With RPBE, we obtain for a single Ni adatom at a close-packed step of Mo(110) (remark: the same calculation in r2SCAN+rVV10 missed its lab check on barriers; the saddle is unconfirmed) a barrier for descending the step by a hop, from its upper edge of 0.696 eV and a Ehrlich-Schwoebel barrier by a hop (descent saddle less terrace saddle) of 0.450 eV.

With LAK with a full core hole on r2SCAN geometries, we obtain for an O atom (neighbours Ga at 1.81 Å (which has 4 O), Ga at 1.89 Å (4 O), Zn at 2.04 Å (4 O)) in a-InGaZnO4 (low density, 4.75 g/cc) (defect-free, melt-quenched sample 4, broadened by 1 eV, energy scale aligned to the experimental peak of ZnO) (remark: such values missed their lab check; a learned potential made the glass) an onset of the O K-edge absorption (where the cross-section reaches 0.25 Mb) of 532.05 eV, a centroid of the O K-edge absorption (over 528 to 548 eV) of 538.49 eV and a peak energy of the O K-edge absorption (the only peak) of 534.2 eV.

Calculations on adsorbed Al(CH3)2Cl2 on Al-terminated Al3Ta(110) with rev-vdW-DF2 yield a shortest bond from adsorbate Cl to surface Al of 2.42 Å, a longest Al-C bond length within the adsorbate of 1.96 Å and a longest Al-Cl bond length within the adsorbate of 2.33 Å.

Calculations on the gas-phase ligand exchange MoO2Br2 + Al(N(CH3)2)3 → MoO2(N(CH3)2)Br + Al(N(CH3)2)2Br with collision theory for hard spheres 5 Å across (remark: not checked against measurements; no saddle was found, and the real rate may be far lower; one step's saddle wasn't found in DFT; the pair may be trapped as a complex) yield a log10 of an upper bound on the rate constant in cm³ molecule⁻¹ s⁻¹ (100 °C, high-pressure limit) of -9.7, a log10 of an upper bound on the rate constant in cm³ molecule⁻¹ s⁻¹ (200 °C, high-pressure limit) of -9.6, a log10 of an upper bound on the rate constant in cm³ molecule⁻¹ s⁻¹ (300 °C, high-pressure limit) of -9.6 and a log10 of an upper bound on the rate constant in cm³ molecule⁻¹ s⁻¹ (400 °C, high-pressure limit) of -9.5.

With PBEsol on rescaled r2SCAN geometries, we obtain for an unsupported (110) film with a thickness of 1.24 nm, made of CoSi (P213, #198) (24-atomic-layer slab, Si-terminated on both sides, each cut 0.58 Å above the next Co/Si layer, transport along [001] at 300 K) (remark: not checked against measurements; functionals differ widely on its moments) a ballistic conductance per width of 4.68 G₀/nm, a ballistic conductance per cross-sectional area of 0.292 ×10¹⁵ S/m², a ratio to the bulk's ballistic conductance per area of 3.86, a ratio to the bulk's conductivity (at the same constant relaxation time) of 3.14 and a share of the ballistic conductance in the majority spin channel of 59 %.

With ωB97M-V/SMD//B3LYP-D4 with 12 explicit outer waters and a learned potential's vibrations, we obtain for the aqueous conversion of [LaF4(OH)(H2O)]²⁻ (octahedral, singlet) to [LaF4(OH)(H2O)2]²⁻ (capped trigonal prismatic, singlet) (H₂O(l) used to balance the equation) (remark: not checked against measurements; unsure by about 10 kJ/mol) a standard Gibbs energy change at 25 °C of 19.0 kJ/mol.

Calculations on Pt on Ge's site in zinc-blende GeSi (F-43m) with HSE (remark: spin-orbit coupling matters here, and is left out; less sure for a partly filled d or f shell) yield a transition level above valence band (+1/0) of 0.12 eV, a transition level below conduction band (+1/0) of 0.98 eV, a transition level above valence band (0/-1) of 0.65 eV and a transition level below conduction band (0/-1) of 0.44 eV.

With CCSD(T)//ωB97X-D3(BJ), we obtain for the dissociative attachment process e + AlCl2(SH) → Cl⁻ + AlCl(SH) in the gas phase (remark: not checked against measurements) a thermochemical threshold energy at 0 K of 1.46 eV.

With scalar-relativistic PBE0, we obtain for a free pair of neutral hafnium and platinum atoms (unrestricted formalism, lowest electronic state obtained) (remark: unlike r2SCAN's) a net number of unpaired spins (0.45 Å apart) of 0.00.

Calculations on the NH3* + I* → NH2* + HI* step on the (111) surface of Ir with rev-vdW-DF2 (remark: this method missed its lab check; no saddle, and the path may rise further) yield an energy of the proposed path's top above the separately adsorbed reactants of 2.74 eV.

Calculations on diffusion of interstitial lithium in WSi2 (I4/mmm, #139) with optB86b-vdW on r2SCAN geometries (remark: not checked against measurements; may not be converged with the cell's size) yield a solution energy at the highest saddle (against bulk Li) of 5.57 eV.

With r2SCAN+rVV10, we obtain for the reaction O-H* + SnCl4 → O-SnCl3* + HCl on amorphous SiO2 with 4.1 OH per nm² (1.45 nm² cell) (remark: this method missed its lab check on barriers; a lower path may exist; one patch of a glass that a learned potential made; the slab has a lower form) an activation barrier (from the adsorbed state) of 0.72 eV and a transition-state energy (relative to the separated reactants) of 0.02 eV.

With r2SCAN+rVV10, we obtain for RuO4 adsorbed on a full inhibitor layer of hexanethiol (bound by HexSH → C6H13S* + ½ H2; 6.1 per nm²), less one molecule per cell, on clean (111) surface of copper (1.48 nm² surface unit cell) (remark: not checked against measurements) a molecular adsorption energy (negative if bound) of -3.16 eV.

Calculations on the reaction C6H13S* + H2O → HexSH + OH* at a full inhibitor layer of hexanethiol (bound by HexSH + OH* → C6H13S* + H2O; 4.2 per nm²) on a-HfO2 (6.7 OH/nm²) (1.19 nm² surface unit cell) with r2SCAN+rVV10 (remark: one patch of a glass that a learned potential made) yield a zero-point correction to the transition-state energy (relative to the separated reactants) of -0.04 eV.

Calculations on the surface reaction CH3NH2* → CH3NH* + H* on the Si-terminated IrSi(011) surface (axes b < a < c) with rev-vdW-DF2 (remark: this method missed its lab check) yield an activation barrier from the adsorbed reactant of 0.75 eV and an energy of the transition state relative to the gas-phase reactant of -0.82 eV.

Calculations on SiF2(SH) → SiF(SH) + F (gas phase) with B2GP-PLYP-D3(BJ)//ωB97X-D3(BJ) (remark: not checked against measurements) yield a bond dissociation energy at 0 K of 4.64 eV.

With PBE0-D3(BJ)//ωB97X-D3(BJ), we obtain for the gas-phase dissociative ionization e⁻ + GaMe3(AsH3) → GaMe3 + AsH3⁺ + 2 e⁻ (remark: not checked against measurements) a thermochemical threshold energy at 0 K of 9.96 eV.

Calculations on SiMe3Cl adsorbed on 4H-SiC(0001), with one H on each top Si atom (associative (non-dissociative) adsorption at 1.02 nm⁻²) with r2SCAN+rVV10 yield a net Bader charge on the adsorbate of -0.01 e and a vacuum level shift on adsorption of -0.33 eV.

Calculations on an O atom (bonded to 1 Ga and 3 Zn; 3.38 Å from the defect) at interstitial H (charge +1; as a hydroxyl; nearest metals Zn at 2.2 Å, Zn at 2.4 Å, Zn at 2.4 Å, Ga at 2.6 Å and Zn at 2.8 Å) in amorphous phase of In-Ga-Zn-O with 1:3:6 cation stoichiometry with HSE06 on r2SCAN geometries (remark: such values missed their lab check; a learned potential made the glass; includes a lasting rearrangement of the glass) yield a quadrupole coupling C_Q of ¹⁷O of -2.51 MHz.

With r²SCAN, we obtain for the Σ5 (430)/(100)[001] asymmetric tilt grain boundary in fluorite CoSi2 (remark: not checked against measurements) a grain boundary energy of 1.024 J/m² and an excess volume per area of 0.07 Å.

With ωB97M-V//ωB97X-D3(BJ), we obtain for the gas-phase dissociative electron attachment e⁻ + Ti(NMe2)(OH) → Ti(NMe2) + OH⁻ (remark: not checked against measurements; a ground state's spin is unsure) a thermochemical threshold energy at 0 K of 3.52 eV.

Calculations on Ge on C's site next to a vacancy of C in C (Fd-3m) (net spin 1 μB at charge +1 and 2 μB at charge 0) with HISS (remark: from an extrapolated curve; such barriers missed their lab check, and real ones can be far lower) yield a classical capture barrier from the configuration-coordinate curves (hole capture at charge 0) of 0.38 eV.

Calculations on gaseous C5Me5 (name: pentamethylcyclopentadienyl radical) with ωB97M-V//ωB97X-D3(BJ) yield a change in the cation's energy on relaxing from the neutral's geometry of -0.22 eV and a change in the anion's energy on relaxing from the neutral's geometry of -0.18 eV.

With r2SCAN+rVV10, we obtain for the antipolar Pbca phase of Hf0.5Zr0.5O2 with Y and Ta substituted on 3.12% and 3.12% of the cation sites, respectively (σ = 0, single SQS configuration, Hf15Zr15YTaO64) an effective coordination number of Y of 6.9, a mean bond length of Y of 2.262 Å, an effective coordination number of Hf of 6.8, a mean bond length of Hf of 2.136 Å, an effective coordination number of Zr of 6.8 and a mean bond length of Zr of 2.147 Å.

Calculations on an O atom (bonded to 3 In at 2.02 to 2.15 Å) in amorphous phase of In-Ga-Zn-O with 2:2:1 cation stoichiometry (defect-free, melt-quenched sample 8) with r2SCAN with semicore states (remark: such values missed their lab check; a learned potential made the glass) yield a quadrupole coupling C_Q of ¹⁷O of 7.11 MHz.

Calculations on Pd single atom on free-standing 1L 1H-MoS2 with an opposite-face S divacancy at minimum separation, at 6% biaxial tensile strain with r2SCAN+rVV10 (remark: this method missed its lab check) yield a binding energy (at its deepest site, against the free atom, positive if bound) of 4.89 eV, an energy relative to the free atom (at the transition state for passing through) of -4.78 eV, an energy relative to bulk Pd (at its deepest site) of -0.45 eV, an energy relative to bulk Pd (at the transition state for passing through) of -0.34 eV, an energy relative to an adatom on the pristine sheet (at its deepest site) of -1.89 eV and an energy relative to an adatom on the pristine sheet (at the transition state for passing through) of -1.78 eV.

With r2SCAN on r2SCAN+rVV10 geometries, we obtain for a Cl atom (bonded to Al of the surface) of reacted SiHCl3 (split into Cl2H2OSi (with OH from the slab, with no bond to the surface) and Cl (on Al)) on amorphous Al2O3 with 7.2 OH per nm² (coverage 0.90 per nm²) (remark: one small patch, and a learned potential made the glass; the surface is metastable, as it has a lower form; other products may be lower) a Bader charge of Cl (ground state) of -0.83 e, a Bader charge of Cl (with the core hole, counting its charge) of 0.01 e and an adsorbate's gain of Bader electrons with the core hole (which overstates the charge transfer) of 0.13.

Calculations on polar orthorhombic HfO2 whose cation sites are 6.25% Y and 6.25% Sc, with 3.12% of the O sites vacant to compensate (0 GPa, one Hf28Y2Sc2O62 quasirandom supercell, spatially uniform +P to −P switching, cross-plane oxygen motion through Pbcm) with GGA-PBEsol (remark: the same calculation in r2SCAN+rVV10 missed its lab check; real films switch at far lower fields) yield an intrinsic coercive field from the path's steepest slope (forward) of 20.0 MV/cm and an intrinsic coercive field from the path's steepest slope (backward) of 21.4 MV/cm.

With rev-vdW-DF2//r2SCAN+rVV10, we obtain for RuO4 adsorbed on a full inhibitor layer of aniline (bound by aniline → C6H6N* + ½ H2; 1.9 per nm²) on clean (0001) surface of ruthenium (1.57 nm² surface unit cell) (remark: not checked against measurements) a molecular adsorption energy (negative if bound) of -4.12 eV.

Calculations on the rhenium self-interstitial (Re_i) in ReAl6 (Cmcm, #63) (near-⟨-112⟩ Re-Al split interstitial on the Al site) with PBEsol + dilute-defect thermodynamics (remark: not checked against measurements) yield an effective (Arrhenius) formation energy at 300 °C (stoichiometric crystal) of 2.75 eV, an effective (Arrhenius) formation energy at 300 °C (0.2 at.% excess Al) of 3.83 eV and an effective (Arrhenius) formation energy at 300 °C (0.2 at.% excess Re) of 1.20 eV.

Calculations on an O atom (bonded to 2 Ga and 2 Zn; 3.46 Å from the defect) at an O vacancy holding two H (charge +2; as one H on metal and a hydroxyl; the missing O was bonded to 2 In and 1 Ga; nearest metals Ga at 1.9 Å, In at 2.1 Å, In at 2.2 Å, Ga at 3.2 Å and Ga at 3.2 Å) in amorphous In-Ga-Zn oxide (In:Ga:Zn = 1:3:2) with r²SCAN (remark: such values missed their lab check; a learned potential made the glass) yield a quadrupole coupling C_Q of ¹⁷O of -1.91 MHz and a field-gradient asymmetry η of 0.52.

With ωB97M-V//ωB97X-D3(BJ), we obtain for gaseous Sr(C5Me5) (name: (pentamethylcyclopentadienyl)strontium) a Sr 5s share of the orbital emptied by vertical ionization of 92 %, a share of the orbital emptied by vertical ionization that lies outside the free atoms' occupied shells of 6 % and a root-mean-square radius of the orbital emptied by vertical ionization of 2.5 Å.